First-principles data

Ba₂GaO₃Br (P4/nmm) by PBEsol => volume per atom 18.4 A^3/atom
Mg₄SSe₃ (Pmmm) by PBEsol => volume per atom 19.5 A^3/atom